Simulation summary

We ran SevenNet-l3i5 (machine-learned potential) on Ni3Os (I4/mmm) and found that its lowest zone-centre optic mode frequency (negative when imaginary) is 181.5 cm^-1. We ran PBEsol on CdS (P6₃/mmc) and found that its lowest zone-centre optic mode frequency (negative when imaginary) is 59.69 cm^-1.